Task: estimate the r²SCAN+rVV10 result for the band of the O-H stretch of weakly hydrogen-bonded OH bonded to Al (one mode per cell) at the reacting site after the step O-H* + HfCl4 → O-HfCl3* + HCl on amorphous Al2O3 surface with 7.2 OH groups per nm² (simulation cell of 1.1 nm²) (remark: such values missed their lab check in r2SCAN+rVV10; one small patch, and a learned potential made the glass; other bonds also changed, which the equation doesn't show; the product may have lower forms; rough for a hydrogen-bonded group).
Answer: anharmonic wavenumber (Morse estimate) 3642 cm-1

Q: What does r²SCAN+rVV10 give for the band of the O-H stretch of hydrogen-bonded OH bonded to Hf and Si (one mode per cell) at the reacting site after the step O-Hf(C5H5)(OH)2* + H2O → O-Hf(OH)3* + CpH (earlier: HfCp(NMe2)3 binds at O-H and loses NMe2 as HNMe2, then H2O replaces the grafted group's NMe2 with OH, releasing HNMe2 (twice)) on hydroxylated α-cristobalite SiO2(101) (single silanols, 4.9 OH/nm²) (simulation cell of 1.6 nm²) (remark: such values missed their lab check in r2SCAN+rVV10; the product may have lower forms; rough for a hydrogen-bonded group)?
A: The anharmonic wavenumber (Morse estimate) is 3222 cm-1.